Calculations on the reaction [C6H17N2Si]* + Hf(NMe2)4 → NMe2* + [C6H17N2Si]Hf(NMe2)3* (Hf(NMe2)4 = tetrakis(dimethylamido)hafnium) at a full inhibitor layer of bis(dimethylamino)dimethylsilane (bound by SiMe2(NMe2)2 → SiC6H17N2* + ½ H2; 0.7 per nm²) on bare Co(0001) (1.47 nm² cell) with rev-vdW-DF2//r2SCAN+rVV10 (remark: not checked against measurements; from a constrained structure, not a true saddle) yield a transition-state energy (relative to the separated reactants) of 1.06 eV and an activation barrier (from the adsorbed state) of 2.68 eV.
With hybrid DFT (HSE06), we obtain for the Sn–F complex (Sn_Ga–F_i) in InGaZnO4 (P2/m) (Ga and Zn ordered in rows, charge +1, spin 1/2, about Cs symmetry, nucleus: Sn with 5 O at 2.01 to 2.11 Å and 1 F at 2.07 Å, part of the defect, 4.28 Å from the atom with the most spin) (remark: the isotropic part lacks core polarization) a principal ¹¹⁹Sn hyperfine value (smallest in size) of 20.0 MHz, a principal ¹¹⁹Sn hyperfine value (middle in size) of 22.5 MHz and a principal ¹¹⁹Sn hyperfine value (largest in size) of 22.5 MHz.
With DFT (r2SCAN), we obtain for N at an interstitial site (N_i) in diamond (C) (lowest-energy configuration for each charge state) a lowest principal value of the elastic dipole (positive if it expands the crystal) (charge -1, Fermi level at the valence band top) of 8.4 eV, a middle principal value of the elastic dipole (positive if it expands the crystal) (charge -1, Fermi level at the valence band top) of 12.8 eV and a highest principal value of the elastic dipole (positive if it expands the crystal) (charge -1, Fermi level at the valence band top) of 65.4 eV.
Calculations on adsorbed W cluster of size n = 4 on an isolated MoS2 monolayer with a 1/16 fraction of S vacancies in its top S plane (lowest total energy among the structures sampled, no cluster-surface reaction) with rev-vdW-DF2 (remark: the same calculation in r2SCAN+rVV10 missed its lab check; rests on an intact structure that is metastable against reacting with the surface) yield an energy per atom relative to the bulk metal of 2.84 eV and a binding energy per atom against free atoms (positive if bound) of 5.89 eV.
With LC-ωPBE-D3(BJ)/SMD//B3LYP-D4, we obtain for the aqueous cleavage of the Ge-N bond of Ge(OH)3-NHGeH3 (a cluster model of germanium oxynitride) by F⁻ (extra explicit waters: 3, etchant: 1 M, mechanism: associative) (remark: this method missed its lab check) a Gibbs energy barrier at 25 °C (largest rise from the reactants or any minimum reached first) of 54.8 kJ/mol and a log10 of the Eyring rate per bond in s⁻¹ (25 °C, 1 mol/L of etchant) of 3.2.
Calculations on Cu replacing In (CuIn) in bixbyite In2O3 (Ia-3) (charge 0, spin 1, on the In site with 6 O at a mean 2.18 Å, about S6 symmetry, nucleus: O with 4 In at 2.14 to 2.21 Å, 4.52 Å from the atom with the most spin, mean of 6 alike) with r2SCAN on HSE06 geometries (remark: in a test radical the isotropic part was over 25% off the all-electron value) yield an isotropic ¹⁷O hyperfine coupling a of -0.97 MHz and an axial ¹⁷O hyperfine coupling b (A∥ = a + 2b) of -0.95 MHz.
Calculations on gaseous TaF5(PMe3) with PBE0-D3(BJ) yield a dipole moment of 6.33 D, a HOMO energy of -8.22 eV, a calculated HOMO-LUMO gap of 6.74 eV, a zero-point energy of 329.3 kJ/mol, a standard entropy at 298 K of 524 J/(mol K) and a harmonic wavenumber of the strongest infrared band of 629 cm-1.
With transition-state theory on RPBE//r2SCAN+rVV10, we obtain for the etch step (*O)Si(CH3)3 + H2O(g) → *OH + Si(CH3)3(OH)(g) (H2O breaking the last Si-O back bond) on methyl-capped low-cristobalite SiO2(101) with 2.4 trimethylsiloxyl groups and 2.4 OH per nm² (lateral cell area of 1.63 nm²) (remark: r2SCAN+rVV10 missed its lab check on barriers; a higher saddle may lie on the way) a log10 of the rate of crossing the barrier in s⁻¹ (from the gas at 1 Torr, per free site, 250 °C) of -12.6, a log10 of the rate of crossing the barrier in s⁻¹ (from the gas at 1 Torr, per free site, 600 °C) of -6.9, a log10 of the rate constant of crossing the barrier in s⁻¹ (from the adsorbed state, 25 °C) of -17.1, a log10 of the rate constant of crossing the barrier in s⁻¹ (from the adsorbed state, 250 °C) of -4.6 and a log10 of the rate constant of crossing the barrier in s⁻¹ (from the adsorbed state, 600 °C) of 2.0.
Calculations on the polar Pca2₁ phase of ZrO2 with 6.25 cat.% Ce ((111) epitaxial film, biaxial strain of -2%, alloy modelled by one Zr30Ce2O64 SQS, spatially uniform switching where the spacer layers turn polar and the polar layers turn into spacers) with r2SCAN+rVV10 (remark: this method missed its lab check; real films switch at far lower fields) yield an intrinsic coercive field from the path's steepest slope (forward) of 6.4 MV/cm and an intrinsic coercive field from the path's steepest slope (backward) of 6.4 MV/cm.
Calculations on Y–O bond cleavage in YCl2(H2O)-OY(OH)2(H2O) (a cluster model of Y2O3) by F⁻ in aqueous solution (1 M etchant, 3 more waters treated explicitly, bond from the metal to the incoming group forms first) with LC-ωPBE-D3(BJ)/SMD//B3LYP-D4 (remark: this method missed its lab check; includes the metal's uptake of water; the metal may hold too few waters; forms with a further bridge, which can be much lower, were left out) yield a Gibbs energy of the reactant complex relative to the separated reactants (25 °C) of -78.5 kJ/mol, a Gibbs energy of the first transition state relative to the separated reactants (Y-F forms, 25 °C) of -47.3 kJ/mol, a Gibbs energy of the intermediate relative to the separated reactants (with the bond whole and a new group other than water on the metal, 25 °C) of -89.9 kJ/mol, a Gibbs energy of the second transition state relative to the separated reactants (Y-O breaks, 25 °C) of -43.0 kJ/mol and a Gibbs energy of the product complex relative to the separated reactants (25 °C) of -48.1 kJ/mol.
With B3LYP-D4/C-PCM, we obtain for the second intermediate in the aqueous oxidation of the Ga-P bond of Ga(OH)2(H2O)-PH2 (a cluster model of GaP) by H2O2 with H3O⁺ (3 further explicit waters, etchant at 1 mol/L, its parts already together, multistep oxidation; at this point: with the bond whole and no new group other than water on the metal after the oxidant has split) a Ga-P distance (bond to the leaving group) of 2.361 Å.
Calculations on 2H-MoS2 (P63/mmc) with V on 2% of the Mo sites (3.7×10²⁰ cm⁻³) (bulk layered crystal, periodic array of neutral dopants, at the undoped r2SCAN+rVV10 lattice) with r2SCAN on r2SCAN+rVV10 geometries (remark: not checked against measurements) yield a change from spin-orbit coupling in the Fermi level's depth in the band (undoped host with as many holes in rigid bands) of 0.000 eV.
With ωB97X-D3(BJ), we obtain for WF6 + Si2Cl6 → W(SiCl3)F5 + SiCl3F (silylation, gas phase) a W-Si distance (new bond in the first product) of 2.57 Å, a W-Si Mayer bond order (new bond in the first product) of 0.87, a Hirshfeld charge on the W in the first product of 0.82 e, a Si-F distance (new bond in the second product) of 1.58 Å, a Si-F Mayer bond order (new bond in the second product) of 1.18 and a Hirshfeld charge on the Si in the second product of 0.42 e.
Calculations on the reaction 49/3 CuAl2(s) + Cu(hfac)(vtms)(g) → 2/3 Al2O3(s) + 3 Al4C3(s) + 2 AlF3(s) + 52/3 CuAl(s) + SiC(s) + 13/2 H2(g) (hfac: hexafluoroacetylacetonate, vtms: vinyltrimethylsilane, SiC5H12) with r2SCAN+rVV10//rev-vdW-DF2 (remark: this method missed its lab check, putting depositions too far uphill) yield an electronic reaction energy of -29.19 eV, a reaction free energy with each gas at 1 bar (200 °C) of -31.79 eV, a reaction free energy with each gas at 1 bar (300 °C) of -32.02 eV and a reaction free energy with each gas at 1 bar (400 °C) of -32.25 eV.
Calculations on OSiO adsorbed on Al-terminated θ-CuAl2(001) with RPBE//rev-vdW-DF2 (remark: the same calculation in rev-vdW-DF2 missed its lab check; the surface itself rearranges) yield a formation energy (against H2O(g), SiH4(g) and H2(g)) of -2.31 eV.
Calculations on wurtzite Ga0.75Sc0.25N doped with 12.5% Lu on the cation sites (σ = 0, single SQS configuration, Ga30Sc12Lu6N48) with hybrid DFT (HSE06) (remark: not checked against measurements) yield a lattice constant a of 3.353 Å and a lattice constant c of 5.198 Å.